Ir₃NiSi₂ (I-42d) by PBEsol -> E_form -0.49 eV per atom
antiperovskite Ca₃SnO by WC -> E_form -1.81 eV per atom